InGaZnO<sub>4</sub> (P2/m), hydrogen–oxygen complex (H<sub>i</sub>–O<sub>i</sub>), Ga/Zn order: rows, defect charge: +1, site: O, coordination: 1 × Ga at 1.94 Å, 3 × In at 2.21–2.23 Å by DFT-r2SCAN → O Bader charge (mean of 2 atoms, 1.1 Å from defect centre) -0.71 e, Bader charge of one O atom 1.7 Å from the defect center -1.33 e, Bader charge of one Ga atom 1.8 Å from the defect center 1.94 e, Bader charge of one In atom 2.6 Å from the defect center 1.93 e, Bader charge of one O atom 2.7 Å from the defect center -1.30 e, Bader charge of one O atom 2.8 Å from the defect center -1.29 e
clean (110) surface of NiAl, O atom (bonded to H and C, and to Al of the surface) of intact adsorbed HCOOH, areal coverage of 1.08 per square nanometer by r2SCAN on r2SCAN+rVV10 geometries → atoms-in-molecules (AIM) charge on O in the ground state -1.28 e, Bader charge on O in the core-hole state, including the charge of the hole -0.84 e, Bader electrons gained by the adsorbate upon core-hole creation (overestimates the charge transfer) 0.50
monoclinic HfO<sub>2</sub>, molybdenum replacing hafnium, charge +2, atom: O with 1 Mo at 1.85 Å and 2 Hf at 2.21 to 2.28 Å, 1.8 Å from the defect by DFT-r2SCAN → QTAIM atomic charge of O in the ground state -1.09 e, change in O Bader charge relative to the perfect crystal 0.20 e
alpha-Al2O3 (R-3c), Y on Al's site, charge 0, atom: O with 4 Al at 1.87 to 2.05 Å, 3.1 Å from the defect by DFT-r2SCAN → QTAIM atomic charge of O in the ground state -1.68 e, change in O Bader charge relative to the perfect crystal -0.01 e
amorphous SiO2 with 4.1 OH per nm², surface O atom (bonded to Si, and to In of the adsorbate; 0.5 Å below the adsorbate-free surface's top heavy atom; one of 2 alike) beside the adsorbed product of the step O-H* + (O)2InMe* → (O)3In* + CH4 (earlier: InMe3 binds at O-H and loses Me as CH4, then the grafted group loses Me as CH4 to another O-H), coverage 0.69 per nm² by r2SCAN on r2SCAN+rVV10 geometries (remark: one small patch, and a learned potential made the glass; the surface is metastable, as it has a lower form; the product may have lower forms) → atoms-in-molecules (AIM) charge on O in the ground state -1.40 e, Bader charge on O in the core-hole state, including the charge of the hole -0.81 e
rutile SnO<sub>2</sub> (P4<sub>2</sub>/mnm), fluorine–gallium complex (F<sub>O</sub>–Ga<sub>Sn</sub>), charge 0, atom: O with 1 Ga at 2.00 Å and 2 Sn at 2.05 to 2.06 Å, 2.0 Å from the defect by DFT-r2SCAN → QTAIM atomic charge of O in the ground state -1.28 e, change in O Bader charge relative to the perfect crystal 0.01 e
pristine ruthenium (0001) substrate, O atom (in C9H10O3Ru; bonded to C) of reacted tricarbonyl(2,3-dimethylbutadiene)ruthenium (split into C8H10O2Ru (on Ru) and CO (on Ru)), areal coverage of 0.99 per square nanometer by r2SCAN on r2SCAN+rVV10 geometries (remark: other products may be lower; a charge-transfer final state, so the main line may lie higher) → Bader charge on O in the core-hole state, including the charge of the hole -0.73 e, Bader electrons gained by the adsorbate upon core-hole creation (overestimates the charge transfer) 0.90
NiSi(010) (clean surface, Pnma indexing, b = shortest axis), O atom (bonded to C; O-C 1.16 Å) of intact adsorbed Co(CO)3(NO), areal coverage of 0.89 per square nanometer by r2SCAN on r2SCAN+rVV10 geometries (remark: the thin slab distorts; the surface is metastable, as it has a lower form; partly dissociated, with a bond stretched by over 18%; a bond of the surface opens) → atoms-in-molecules (AIM) charge on O in the ground state -1.13 e, Bader charge on O in the core-hole state, including the charge of the hole -0.74 e, Bader electrons gained by the adsorbate upon core-hole creation (overestimates the charge transfer) 0.85